At the HSE06-D3(BJ)//r2SCAN+rVV10 level, the reaction O-ZnCl* + H2O → O-Zn(OH)* + HCl (co-reactant's ligand exchange; following O-H* + ZnCl2 → O-ZnCl* + HCl; the grafted Zn is bonded to one O and one OH of the surface) on hydroxylated rutile SnO2(110), with 4.7 terminal OH and 4.7 bridging OH per nm² (1.29 nm² cell) (remark: not checked against measurements; sensitive to the slab's thickness) shows an adsorption energy before reaction (negative if bound) of -1.11 eV and a reaction energy (from the separated reactants to the separated products, at the best site found) of 1.17 eV. According to r2SCAN+rVV10, a gain peak (mostly the rock of CH3 bonded to N; the highest in wavenumber of 3 such) in the infrared difference spectrum (after less before, reacting groups only, field normal to the surface, 20 cm-1 line width) of the step Hf(NMe2)4 → Hf(NMe2)3* + NMe2* on bare AlN(10-10) (0.9 nm² cell) (remark: not checked against measurements; the product may have lower forms) has an infrared intensity gained (per cell, as that of one line of the same height) of 26 km/mol. According to LAK on r2SCAN geometries, an O atom (bonded to 2 Ga and 1 Zn; 2.79 Å from the defect) at interstitial H (charge -1; as H on metal; nearest metals Ga at 1.6 Å, Zn at 2.1 Å, Zn at 2.8 Å, Ga at 2.9 Å and Zn at 3.5 Å) in Ga-Zn-O in the amorphous phase (Ga:Zn at. ratio 2:1) (remark: such values missed their lab check; a learned potential made the glass; usually not the lowest form at this charge; includes a lasting rearrangement of the glass) has a quadrupole coupling C_Q of ¹⁷O of 4.38 MHz. At the HSE06 on r2SCAN+rVV10 geometries level, La-W co-doped m-Hf0.5Zr0.5O2 (P21/c), 12.5 cat% La and 6.25 cat% W (stress-free, one quasi-random Hf13Zr13La4W2O64 cell) (remark: not checked against measurements; the monoclinic phase is strongly distorted) shows a calculated band gap (counting any defect levels) of 4.09 eV. At the r2SCAN-D4//ωB97X-D3(BJ) level, the gas-phase reaction Pt(C5H4CH3)(CH3)3 + HBr → Pt(CH3)3Br + C5H5CH3 (MeCpH: 1-methylcyclopentadiene) (remark: the same calculation in ωB97M-V missed its lab check on transition metals' reaction enthalpies) shows a reaction enthalpy at 298 K of 15.2 kJ/mol. At the rev-vdW-DF2 on r2SCAN+rVV10 geometries level, the reaction Ge-S + HCl → Ge-Cl + H-S of one molecule with one Ge-S bond in amorphous GeS2 (lowest found in a search over such bonds) (remark: barely checked against measurements; a learned potential made the glass; probably about 0.2 eV too low, to judge by coupled cluster on molecules; the molecule may have easier ways to react; the attacked bond doesn't fully break) shows a transition-state energy (relative to the free gas and the empty glass) of -0.10 eV. At the HISS level, interstitial C near the interface of Al2O3 on 4H-SiC(0001) (4.0 Å into the amorphous Al2O3 from interface 2, the C face, (000-1), of 4H-SiC against Al2O3, bonded to 1 Al + 2 O at charge +2, bonded to 5 Al at charge -4, Fermi level at the VBM of 4H-SiC, against graphite) (remark: one site in one model; includes a wider rearrangement of the stack; the defect moves or rebonds away from this site; its depth differs with its charge; not checked against measurements) shows a formation energy (charge -4) of 14.90 eV. At the HSE06 on r2SCAN geometries level, a Ga atom (bonded to 5 O; 2.38 Å from the defect) (the lower in coupling of 2 such) at interstitial H (charge +1; as a hydroxyl; nearest metals Ga at 2.4 Å, Ga at 2.4 Å, Zn at 2.4 Å, Ga at 2.8 Å and Zn at 3.1 Å) in amorphous In-Ga-Zn-O (In:Ga:Zn = 1:4:1) (remark: such values missed their lab check; a learned potential made the glass) shows a quadrupole coupling C_Q of ⁷¹Ga of -8.8 MHz.